DFT results

[r2SCAN with half a core hole] amorphous Ga-Zn oxide (Ga:Zn = 5:1), O atom (neighbours Ga at 1.77 Å (which has 4 O), Zn at 1.86 Å (4 O), Ga at 1.88 Å (4 O)), defect-free, quenched sample 2, 1 eV broadening, energy scale calibrated to ZnO's measured peak (remark: not checked against measurements; a learned potential made the glass): O K-edge σ_abs at peak 1 of 2 = 1.17 Mb, σ_abs at O K-edge peak 2 of 2 = 0.50 Mb
[LAK with a full core hole on r2SCAN geometries] amorphous In-Ga-Zn oxide (In:Ga:Zn = 3:2:1), O atom (of a hydroxyl; neighbours Ga at 2.04 Å (which has 5 O), Zn at 2.19 Å (5 O), In at 2.21 Å (7 O); H at 0.974 Å; 0.97 Å from the defect) at interstitial H (charge +1; as a hydroxyl; nearest metals Zn at 2.3 Å, Ga at 2.4 Å, In at 2.6 Å, Ga at 3.0 Å and In at 3.0 Å), 1 eV broadening, energy scale calibrated to ZnO's measured peak (remark: not checked against measurements; a learned potential made the glass): O K-edge σ_abs at peak 1 of 2 = 1.26 Mb, σ_abs at O K-edge peak 2 of 2 = 0.58 Mb